First-principles data

Within DFT (PBEsol), MgZnTe2 (space group I-42d) is found to have a formation enthalpy of -0.60 eV per atom. monoclinic Bi3AsS2Se4 (space group Cm, No. 8) was studied in MACE-MPA-0+D3(BJ) (machine-learned potential), where its volume equals 26.0 Å³/atom. Within PET-MAD-S 1.6 (machine-learned potential), orthorhombic AlInAsSb (space group Pmm2, No. 25) ((100) biaxial strain, ε = -2.4%) is found to have an elastic strain energy of 11.19 meV per atom and a half-trace of the in-plane stress tensor (compression negative) of -2.624 GPa. Within HISS, Rb2AsOF5 (space group I4mm) (-0.5% biaxial strain in the (110) plane) is found to have a theoretical direct gap Eg,dir of 6.515 eV.